First-principles data

Calculations on a dilute N solute in Hf5Al2C3 (R-3m) with GGA-PBEsol yield a heat of solution of N on C's site of -3.89 eV, a heat of solution of N on C's site at saturation of -0.15 eV and a change of volume by one atom of N on C's site of -2.6 Å³.

With r2SCAN meta-GGA, we obtain for a dilute N impurity in ZrAl4C4 (P-3m1, trigonal) a heat of solution of N on C's site of -3.45 eV, a heat of solution of N on C's site at saturation of -0.57 eV and a change of volume by one atom of N on C's site of -3.7 Å³.

Calculations on a dilute N impurity in Nb5C2 (C2/c, monoclinic) with DFT-LDA yield a heat of solution of N on C's site of -3.86 eV, a heat of solution of N on C's site at saturation of -0.26 eV and a change of volume by one atom of N on C's site of -1.7 Å³.

Calculations on a dilute N solute in TiNb2C2 (C2/c) with GGA-PBEsol yield a heat of solution of N on C's site of -2.98 eV, a heat of solution of N on C's site at saturation of 0.58 eV and a change of volume by one atom of N on C's site of -2.2 Å³.

With r2SCAN meta-GGA, we obtain for a dilute N impurity in ZrTa3C4 (I4/mmm, tetragonal) a heat of solution of N on C's site of -1.68 eV, a heat of solution of N on C's site at saturation of 0.39 eV and a change of volume by one atom of N on C's site of -0.7 Å³.

With r2SCAN meta-GGA, we obtain for a dilute N solute in TaNb4C4 (I4/m) a heat of solution of N on C's site of -1.83 eV, a heat of solution of N on C's site at saturation of 0.26 eV and a change of volume by one atom of N on C's site of -1.4 Å³.

With r2SCAN meta-GGA, we obtain for a dilute N impurity in HfNb5C6 (C2/m, monoclinic) a heat of solution of N on C's site of -1.30 eV, a heat of solution of N on C's site at saturation of 0.56 eV and a change of volume by one atom of N on C's site of -0.7 Å³.

With r2SCAN meta-GGA, we obtain for a dilute N impurity in Ti2V2C3 (C2/m, monoclinic) a heat of solution of N on C's site of -3.08 eV, a heat of solution of N on C's site at saturation of 0.20 eV and a change of volume by one atom of N on C's site of -1.5 Å³.

Calculations on a dilute N solute in Ti3VC4 (Cmmm) with r2SCAN meta-GGA yield a heat of solution of N on C's site of -2.05 eV, a heat of solution of N on C's site at saturation of 0.18 eV and a change of volume by one atom of N on C's site of -1.1 Å³.

With r2SCAN meta-GGA, we obtain for a dilute N impurity in TiVC2 (R-3m, rhombohedral) a heat of solution of N on C's site of -1.69 eV, a heat of solution of N on C's site at saturation of 0.53 eV and a change of volume by one atom of N on C's site of -0.8 Å³.